Simulation summary

r²SCAN+rVV10 predicts that Sr$_8$Bi$_3$AsTe$_2$ [No. 5] has a formation energy from the elements of -1.4 eV/atom.

r2SCAN gives a (001) slab of Ba$_2$Pt$_2$AgZn [No. 115] a surface energy per unit area of 0.3 J/m^2.

HSE06 gives BaMgO$_2$ [No. 152] a computed E$_g$ of 4.8 eV.

r²SCAN+rVV10 gives BaAg$_2$SiS$_4$ [No. 23] an average volume per atom of 23 Å³/atom.

r²SCAN+rVV10 predicts that KBa$_5$SiAsO$_2$ [No. 26] has a bulk modulus of 41 GPa.

r2SCAN predicts that Rb$_{12}$Zn$_{17}$GeS$_{24}$ [No. 5] has a D$_{calc}$ of 3.75 g/cm3, an energy above the convex hull of competing phases of 31 meV per atom and an E$_{coh}$ of 3.13 eV/atom.

LDA predicts that La7Hf [Fm-3m] has a formation energy from the elements of 0.1 eV/atom.

r2SCAN gives a (310) slab of Y$_5$CSe$_4$ [No. 87] a surface energy per unit area of 0.7 J/m^2.

r²SCAN+rVV10 predicts that Rb2InAlS4 [C2] has an average volume per atom of 29 Å³/atom.

r²SCAN+rVV10 gives barium monoxide [No. 216] a computed E$_g$ of 2.6 eV. In the lab, BaO (NaCl structure, Fm-3m) shows a band gap of 3.98 eV (2 K, direct, at X).

r2SCAN gives the (110) surface of MoOsB4 [Pmm2] a r2SCAN-calculated adsorption energy E$_{ads}$ for H$_2$O of -0.75 eV.

r2SCAN predicts that half-Heusler ScNiSb [No. 216] has a net magnetization of 0.0 μB/atom.